Compound  Symmetry  Theory  Result
BaMgCu2  R-3m  DFT-r2SCAN  volumetric mass density 4.830 g/cm3; avg. NN distance rNN 2.762 Å; unit-cell parameter a 4.548 Å; cell length c 16.63 Å; mean bond length between the Cu site and its 10 nearest neighbours 2.992 Å
MgCdZn3Te5  R3m  DFT-r2SCAN  volumetric mass density 5.222 g/cm3; avg. NN distance rNN 2.692 Å; unit-cell parameter a 4.423 Å; cell length c 54.65 Å; mean bond length between the Te site and its 4 nearest neighbours 2.719 Å